Calculated properties

trigonal BaZn2Bi2 (10-11) surface [P-3m1], 3.6 Å thick layer by r2SCAN => nearest-neighbor distance averaged over all atoms 2.907 Å, distance between the top and bottom atomic planes of the slab 1.040 Å, shortest interatomic distance d_min 2.757 Å
orthorhombic Sc2ZnN (110) surface [Cmcm], 9.3 Å thick layer by r2SCAN => nearest-neighbor distance averaged over all atoms 2.251 Å, distance between the top and bottom atomic planes of the slab 8.047 Å, shortest interatomic distance d_min 2.055 Å
body-centered tetragonal Ga (110) surface, 18.0 Å thick layer by r2SCAN => nearest-neighbor distance averaged over all atoms 2.795 Å, distance between the top and bottom atomic planes of the slab 15.88 Å, shortest interatomic distance d_min 2.782 Å
orthorhombic TiTaMo4 (100) surface [Cmmm], 8.9 Å thick layer by r2SCAN => nearest-neighbor distance averaged over all atoms 2.651 Å, distance between the top and bottom atomic planes of the slab 6.611 Å, shortest interatomic distance d_min 2.599 Å
rhombohedral Sc4NiCu2Ga (11-20) surface [R-3m], 4.5 Å thick layer by r2SCAN => nearest-neighbor distance averaged over all atoms 2.582 Å, distance between the top and bottom atomic planes of the slab 2.582 Å, shortest interatomic distance d_min 2.473 Å
Zr5In [Cmmm], (010) surface, 20.4 Å film by r2SCAN => nearest-neighbor distance averaged over all atoms 3.121 Å, distance between the top and bottom atomic planes of the slab 18.12 Å, shortest interatomic distance d_min 3.073 Å
hexagonal Pd3Cu (0001) surface [P63/mmc], 8.9 Å thick layer by r2SCAN => nearest-neighbor distance averaged over all atoms 2.676 Å, distance between the top and bottom atomic planes of the slab 6.705 Å, shortest interatomic distance d_min 2.666 Å
monoclinic RbSnCl2I (110) surface [P21/m], 9.2 Å thick layer by r2SCAN => nearest-neighbor distance averaged over all atoms 2.744 Å, distance between the top and bottom atomic planes of the slab 8.108 Å, shortest interatomic distance d_min 2.472 Å
rhombohedral Pb4SSe2Te (11-20) surface [R3m], 10.8 Å thick layer by HSE06 => nearest-neighbor distance averaged over all atoms 2.802 Å, distance between the top and bottom atomic planes of the slab 9.176 Å, shortest interatomic distance d_min 2.587 Å
rhombohedral Mg2Pb3S3Se2 (11-20) surface [R3m], 8.1 Å thick layer by HSE06 => nearest-neighbor distance averaged over all atoms 2.598 Å, distance between the top and bottom atomic planes of the slab 7.114 Å, shortest interatomic distance d_min 2.441 Å
rhombohedral InAl3BAs5 (11-20) surface [R3m], 5.9 Å thick layer by r2SCAN => nearest-neighbor distance averaged over all atoms 2.318 Å, distance between the top and bottom atomic planes of the slab 4.984 Å, shortest interatomic distance d_min 1.742 Å
orthorhombic Ir6NiGa5 (001) surface [Immm], 12.7 Å thick layer by PBEsol => nearest-neighbor distance averaged over all atoms 2.538 Å, distance between the top and bottom atomic planes of the slab 11.20 Å, shortest interatomic distance d_min 2.483 Å
TaWSi, thin film exposing the (010) face, ~9 Å thick ({100} of the parent tetragonal lattice), outermost Ta replaced by Mo by PBEsol => nearest-neighbor distance averaged over all atoms 2.510 Å, vertical distance between the top and bottom atoms 7.390 Å, nearest-neighbor distance between a substituted site and the rest of the film 2.446 Å
ilmenite-type CaSnO3 (11-20) surface, 11.0 Å thick layer by HSE06 => nearest-neighbor distance averaged over all atoms 2.073 Å, distance between the top and bottom atomic planes of the slab 10.10 Å, shortest interatomic distance d_min 1.953 Å
tetragonal CaSc4Ga5 (110) surface [P4/mmm], 9.5 Å thick layer by r2SCAN => nearest-neighbor distance averaged over all atoms 2.885 Å, distance between the top and bottom atomic planes of the slab 8.029 Å, shortest interatomic distance d_min 2.812 Å
trigonal CsScMnBr6 (11-20) surface [P312], 6.8 Å thick layer by HSE06 => nearest-neighbor distance averaged over all atoms 2.621 Å, distance between the top and bottom atomic planes of the slab 6.968 Å, shortest interatomic distance d_min 2.418 Å
monoclinic Sc5SnTe5 (100) surface [C2/m], 12.2 Å thick layer by r2SCAN => nearest-neighbor distance averaged over all atoms 2.860 Å, distance between the top and bottom atomic planes of the slab 10.81 Å, shortest interatomic distance d_min 2.769 Å
triclinic CaSn2S5 (110) surface [P-1], 7.7 Å thick layer by HSE06 => nearest-neighbor distance averaged over all atoms 2.468 Å, distance between the top and bottom atomic planes of the slab 6.748 Å, shortest interatomic distance d_min 2.306 Å
monoclinic YIrO4 (001) surface [P21/c], 7.2 Å thick layer by r2SCAN => nearest-neighbor distance averaged over all atoms 1.967 Å, distance between the top and bottom atomic planes of the slab 6.305 Å, shortest interatomic distance d_min 1.836 Å
EuHfS3 [Pnma], (100) surface, 14.1 Å film by PBEsol => nearest-neighbor distance averaged over all atoms 2.527 Å, distance between the top and bottom atomic planes of the slab 12.88 Å, shortest interatomic distance d_min 2.361 Å
rhombohedral Fe2Ir3 (10-11) surface [R-3m], 6.9 Å thick layer by r2SCAN => nearest-neighbor distance averaged over all atoms 2.501 Å, distance between the top and bottom atomic planes of the slab 6.308 Å, shortest interatomic distance d_min 2.460 Å
In4SbSe3 [I4/mmm], (100) surface, 14.7 Å film by r2SCAN => nearest-neighbor distance averaged over all atoms 2.887 Å, distance between the top and bottom atomic planes of the slab 12.21 Å, shortest interatomic distance d_min 2.839 Å
monoclinic Bi2In2Sb2Te9 [C2/m], two-dimensional crystal, number of layers: 2 by r2SCAN+D3(BJ) => nearest-neighbor distance averaged over all atoms 2.975 Å, vertical distance between the top and bottom atoms 17.72 Å, mean spacing of neighbouring layers 10.33 Å
trigonal Au6GeBi2 (0001) surface [P-3m1], 17.4 Å thick layer by PBEsol => nearest-neighbor distance averaged over all atoms 2.701 Å, distance between the top and bottom atomic planes of the slab 15.89 Å, shortest interatomic distance d_min 2.555 Å